Computed values

Formula  Symmetry  Functional  Result
BaCaAuTe3  Cmcm  r2SCAN+rVV10  unscreened Drude ħω_p 2.05 eV; smallest principal value of unscreened ħω_p 1.59 eV; lowest volume plasmon energy Ep 12.91 eV; solar absorptivity of the opaque material 73 %; luminous transmittance T_lum for a 10 nm thin film 85 %; width of the hyperbolic region 0.00 eV
BaNi2Al3  Cmcm  r2SCAN  unscreened Drude ħω_p 2.82 eV; smallest principal value of unscreened ħω_p 2.65 eV; lowest volume plasmon energy Ep 12.21 eV; solar absorptivity of the opaque material 45 %; luminous transmittance T_lum for a 10 nm thin film 31 %; width of the hyperbolic region 0.00 eV
Al1 Fe4 Ti5  No. 123  r2SCAN  unscreened Drude ħω_p 3.66 eV; smallest principal value of unscreened ħω_p 2.33 eV; lowest volume plasmon energy Ep 15.73 eV; solar absorptivity of the opaque material 43 %; luminous transmittance T_lum for a 10 nm thin film 22 %; width of the hyperbolic region 0.00 eV
In1 Pd2  No. 62  r2SCAN  unscreened Drude ħω_p 5.26 eV; smallest principal value of unscreened ħω_p 3.68 eV; quasi-static Q_LSPR (−ε1/ε2) at 633 nm 0.66; solar absorptivity of the opaque material 34 %; luminous transmittance T_lum for a 10 nm thin film 33 %; width of the hyperbolic region 0.00 eV